A neutral In vacancy in ScCu2InO4 (P-3m1) (under -1% of biaxial strain in the (0001) plane, 32-atom cell, from the pure elements) was studied in MACE-MPA-0 (machine-learned potential), where its defect formation energy equals 5.07 eV.